{"formula": "orthorhombic AgSn₂", "sg": "No. 58", "xc": "DFT (LDA)", "DOS near EF (about ±0.2 eV) [states/eV per atom]": 0.397}
{"formula": "trigonal AlGeP", "sg": "No. 156", "xc": "PET-MAD-S 1.6 (machine-learned potential)", "enthalpy of formation [eV atom⁻¹]": -0.43}
{"formula": "CsRbInGaO4", "sg": "I-4", "xc": "AM05", "electron effective mass [m_e]": 0.35}
{"formula": "tetragonal NiAu₄In", "sg": "No. 123", "xc": "DFT-PBEsol", "calculated E_gap [eV]": 0.00}
{"formula": "tetragonal Ba₂Cu", "sg": "No. 139", "xc": "DFT (LDA)", "DOS near EF (about ±0.2 eV) [states/eV per atom]": 0.944, "average electron speed at the Fermi level [10⁵ m/s]": 3.810}
{"formula": "cubic PbFeO₃", "sg": "No. 221", "xc": "MACE-MPA-0 (machine-learned potential)", "V/N [Å³/atom]": 12.4}
{"formula": "orthorhombic YScPdPt", "sg": "No. 38", "xc": "DFT-PBEsol", "compression modulus [GPa]": 109}
{"formula": "tetragonal MnIn", "sg": "No. 123", "xc": "MACE-MPA-0 (machine-learned potential)", "Γ-point frequency of the computational cell's topmost phonon branch [cm-1]": 190.4}